DFT results

vdW-DF-C09 predicts that the neutral Pd vacancy (V_Pd) (site 2 of 7) in orthorhombic PtPd₁₄Bi [Amm2] (32-atom host supercell, chemical potentials taken from the elemental phases) (remark: doubtful: it includes the strain energy of another functional's geometry) has a formation energy of 1.54 eV. PET-MAD-S 1.6 (machine-learned potential) predicts that a neutral Ta vacancy in TaGe2 [P3112] (27-atom cell, Ge-rich) has a formation energy of 1.66 eV. rVV10 gives a neutral V-on-Cr antisite (next to 2 Cr and 6 V) in V3Cr5 [Im-3m] (32-atom cell, Cr-rich) (remark: doubtful: it includes the strain energy of another functional's geometry) a formation energy of 0.36 eV. HSE predicts that a neutral O vacancy (site 4 of 4) in Ag3MnP2O8 [P-1] (42-atom cell, from the pure elements) has a formation energy of 3.75 eV. SevenNet-l3i5 (machine-learned potential) gives a neutral Bi-on-S antisite in RhBiS2 [R-3m] (28-atom cell, from the pure elements) a formation energy of 1.02 eV. PET-OMat-S (machine-learned potential) predicts that a neutral In vacancy (site 4 of 6) in In6AlP2As5 [Cm] (42-atom cell, from the pure elements) has a formation energy of 3.60 eV. GGA-PBEsol predicts that the neutral Pt vacancy (V_Pt) in tetragonal BaPtIn₃ [P4/nmm] (30-atom host supercell, chemical potentials taken from the elemental phases) has a formation energy of 1.62 eV. LDA gives a neutral Ca vacancy in CaTl2O4 [Cmcm] (42-atom cell, from the pure elements) (remark: doubtful: it includes the strain energy of another functional's geometry) a formation energy of 9.37 eV. PET-OMAD-S (machine-learned potential) predicts that the neutral Mo vacancy (V_Mo) (site 2 of 2) in trigonal TiMoSiC₃ [P3m1] (48-atom host supercell, chemical potentials taken from the elemental phases) has a formation energy of 3.19 eV. LDA gives the neutral Mg vacancy (V_Mg) in orthorhombic MgScTiS₄ [Imma] (28-atom host supercell, chemical potentials taken from the elemental phases) (remark: doubtful: it includes the strain energy of another functional's geometry) a formation energy of 1.88 eV. r²SCAN gives the neutral La vacancy (V_La) (next to 3 S and 3 Se) in trigonal La₃Se₂S [P3̄m1] (24-atom host supercell, chemical potentials taken from the elemental phases) a formation energy of 2.14 eV. HSE gives a neutral Sc antisite on the As site (Sc_As) in rhombohedral Sc₂SnAs [R3̄m] (28-atom host supercell, chemical potentials taken from the elemental phases) (remark: doubtful: it includes the strain energy of another functional's geometry) a formation energy of 6.33 eV. r2SCAN+D3(BJ) gives a neutral Te vacancy (4-fold site) in Ga2Te5 [C2/m] (35-atom cell, Te-rich) a formation energy of 1.63 eV. rMS-RPBEl gives a neutral Mo vacancy (site 1 of 2) in Ta5Mo3 [P4/mmm] (32-atom cell, Mo-rich) (remark: doubtful: it includes the strain energy of another functional's geometry) a formation energy of 3.12 eV. r²SCAN gives a neutral C-on-S antisite in Nb4SnC2S [P-6m2] (32-atom cell, from the pure elements) a formation energy of 1.98 eV. SevenNet-l3i5 (machine-learned potential) predicts that the neutral Ti vacancy (V_Ti) in trigonal Ba₃Ti₂SnO₉ [P3̄m1] (30-atom host supercell, chemical potentials taken from the elemental phases) has a formation energy of 13.78 eV. GGA-PBEsol predicts that the neutral Y vacancy (V_Y) in tetragonal YRhPt₂ [P4/mmm] (32-atom host supercell, chemical potentials taken from the elemental phases) has a formation energy of 5.37 eV. HSE predicts that the neutral Sc vacancy (V_Sc) (site 3 of 3) in tetragonal LaSc₃Zn₄ [P4/mmm] (32-atom host supercell, chemical potentials taken from the elemental phases) (remark: doubtful: it includes the strain energy of another functional's geometry) has a formation energy of 2.25 eV. PET-OMat-S (machine-learned potential) gives a neutral Cd-on-Te antisite in Cd4S2SeTe [Amm2] (32-atom cell, from the pure elements) a formation energy of 2.68 eV. r2SCAN+SOC predicts that the neutral Pt vacancy (V_Pt) (next to 6 Te) in triclinic Pt₅Se₆Te₄ [P1̄] (30-atom host supercell, chemical potentials taken from the elemental phases) (remark: doubtful: it includes the strain energy of another functional's geometry) has a formation energy of 2.19 eV. r2SCAN+D3(BJ) gives neutral interstitial B (Bᵢ) in tetragonal Sr₂Zn₄AlGe₃ [P4̄m2] (30-atom host supercell, chemical potentials taken from the elemental phases) a formation energy of 2.13 eV. r²SCAN gives the neutral Sr vacancy (V_Sr) in tetragonal SrAgGe₃ [I4mm] (25-atom host supercell, chemical potentials taken from the elemental phases) a formation energy of 3.03 eV. HSE predicts that a neutral Nb-on-Si antisite in NbNi2Si2 [I4/mmm] (25-atom cell, from the pure elements) (remark: doubtful: it includes the strain energy of another functional's geometry) has a formation energy of 3.74 eV. r²SCAN predicts that a neutral Bi antisite on the Au site (Bi_Au) in cubic SrAuBi [F4̄3m] (24-atom host supercell, chemical potentials taken from the elemental phases) has a formation energy of 2.22 eV. rVV10 gives the neutral Ga vacancy (V_Ga) in cubic WMn₂Ga [Fm3̄m] (32-atom host supercell, chemical potentials taken from the elemental phases) a formation energy of 2.96 eV. r²SCAN gives a neutral Mn-on-Co antisite in CrMn2Co [P4/mmm] (32-atom cell, from the pure elements) (remark: doubtful) a formation energy of 1.02 eV. PET-OMat-S (machine-learned potential) predicts that the neutral W vacancy (Vac_W) in orthorhombic V₂W₂CN₃ [Fmm2] (24-atom host supercell, chemical potentials taken from the elemental phases) has a formation energy of 2.34 eV. HSE gives a neutral P antisite on the Al site (P_Al) (site 2 of 2) in monoclinic In₃GaAl₂P₆ [Cm] (36-atom host supercell, chemical potentials taken from the elemental phases) (remark: doubtful: it includes the strain energy of another functional's geometry) a formation energy of 3.47 eV. vdW-DF-C09 predicts that a neutral Zr vacancy in ZrTiO4 [I41md] (36-atom cell, from the pure elements) (remark: doubtful: it includes the strain energy of another functional's geometry) has a formation energy of 16.55 eV. GGA-PBEsol gives a neutral Cu antisite on the Mn site (Cu_Mn) in tetragonal Mn₂Rh₉Cu [P4/mmm] (48-atom host supercell, chemical potentials taken from the elemental phases) a formation energy of 0.86 eV. PET-OMat-S (machine-learned potential) gives a neutral H interstitial in La2Ir3RhGe4 [P-4m2] (30-atom cell, from the pure elements) a formation energy of 0.29 eV. WC gives a neutral native Mg interstitial (Mgᵢ) in trigonal Mg₂PbF₆ [P3̄1m] (27-atom host supercell, chemical potentials taken from the elemental phases) (remark: doubtful: it includes the strain energy of another functional's geometry) a formation energy of 0.98 eV.